formula & space group & theory & result \\
\hline
Au4Cu3 & C2/m & DFT-r2SCAN & maximum ρλ over the transport axes 9.77 ×10⁻¹⁶ Ω m² \\
Ru2CaBaSi2 & P4mm & DFT-r2SCAN & maximum ρλ over the transport axes 30.0 ×10⁻¹⁶ Ω m² \\
MnTi3Te6 & R-3 & DFT-r2SCAN & maximum ρλ over the transport axes 252 ×10⁻¹⁶ Ω m²; spin polarization of the current -40 % \\
Al5Rh6Hf & Cmmm & DFT-r2SCAN & maximum ρλ over the transport axes 32.8 ×10⁻¹⁶ Ω m² \\
ZnPd8P2 & C2/m & DFT-r2SCAN & maximum ρλ over the transport axes 22.6 ×10⁻¹⁶ Ω m² \\
Na2CrIr2S6 & C2/m & DFT-r2SCAN & maximum ρλ over the transport axes 81.7 ×10⁻¹⁶ Ω m²; spin polarization of the current 76 % \\
InZnPd2Sc4 & R-3m & DFT-r2SCAN & maximum ρλ over the transport axes 11.8 ×10⁻¹⁶ Ω m² \\
Sc2Ni & Pnma & DFT-r2SCAN & maximum ρλ over the transport axes 30.7 ×10⁻¹⁶ Ω m² \\
RhCo6Fe5 & Cmmm & DFT-r2SCAN & maximum ρλ over the transport axes 17.7 ×10⁻¹⁶ Ω m²; spin polarization of the current 71 % \\
Ti3Pt2Si3 & Cmcm & DFT-r2SCAN & maximum ρλ over the transport axes 22.5 ×10⁻¹⁶ Ω m² \\
ZnRuSr2N & P4/mmm & DFT-r2SCAN & maximum ρλ over the transport axes 22.5 ×10⁻¹⁶ Ω m² \\
Cu3S2 & Cm & DFT-r2SCAN & maximum ρλ over the transport axes 29.3 ×10⁻¹⁶ Ω m² \\
RhSi4As4 & P1 & DFT-r2SCAN & maximum ρλ over the transport axes 33.4 ×10⁻¹⁶ Ω m² \\
Pt8WV2 & C2/m & DFT-r2SCAN & maximum ρλ over the transport axes 40.3 ×10⁻¹⁶ Ω m² \\
Zn3Sm & Pnma & DFT-r2SCAN & maximum ρλ over the transport axes 21.4 ×10⁻¹⁶ Ω m² \\
SnRh2Si & P21/c & DFT-r2SCAN & maximum ρλ over the transport axes 30.8 ×10⁻¹⁶ Ω m² \\
W14TaTi & Cmmm & DFT-r2SCAN & maximum ρλ over the transport axes 12.5 ×10⁻¹⁶ Ω m² \\
Y2RuCu3Ga4 & P-4m2 & DFT-r2SCAN & maximum ρλ over the transport axes 48.7 ×10⁻¹⁶ Ω m² \\
Mn3CrW2 & R-3m & DFT-r2SCAN & maximum ρλ over the transport axes 12.3 ×10⁻¹⁶ Ω m²; spin polarization of the current -16 % \\
CuAsBr & R-3m & r2SCAN+rVV10 & maximum ρλ over the transport axes 757 ×10⁻¹⁶ Ω m² \\
Zn4Rh5Ta & P4/mmm & DFT-r2SCAN & maximum ρλ over the transport axes 24.1 ×10⁻¹⁶ Ω m² \\
AuTeSe & P2/c & r2SCAN+rVV10 & maximum ρλ over the transport axes 95.4 ×10⁻¹⁶ Ω m² \\
AlB2-type Ga2Ba & - & DFT-r2SCAN & maximum ρλ over the transport axes 69.3 ×10⁻¹⁶ Ω m² \\
PdTi & P4/mmm & DFT-r2SCAN & maximum ρλ over the transport axes 8.85 ×10⁻¹⁶ Ω m² \\
Fe5B2P & I4/mcm & DFT-r2SCAN & maximum ρλ over the transport axes 14.4 ×10⁻¹⁶ Ω m²; spin polarization of the current 35 % \\
Pt8Cu2In & C2/m & DFT-r2SCAN & maximum ρλ over the transport axes 19.9 ×10⁻¹⁶ Ω m² \\
W2Yb2C3 & C2/m & DFT-r2SCAN & maximum ρλ over the transport axes 34.1 ×10⁻¹⁶ Ω m²; spin polarization of the current 50 % \\
SnTaTi & I4/mmm & DFT-r2SCAN & maximum ρλ over the transport axes 21.4 ×10⁻¹⁶ Ω m² \\
Ir2LaGe2 & P4/nmm & DFT-r2SCAN & maximum ρλ over the transport axes 44.6 ×10⁻¹⁶ Ω m² \\
Mg5Pt6In & Immm & DFT-r2SCAN & maximum ρλ over the transport axes 19.2 ×10⁻¹⁶ Ω m² \\
Al4IrLa & Pmma & DFT-r2SCAN & maximum ρλ over the transport axes 54.1 ×10⁻¹⁶ Ω m² \\
Y4In5Ga2 & P2/m & DFT-r2SCAN & maximum ρλ over the transport axes 36.6 ×10⁻¹⁶ Ω m² \\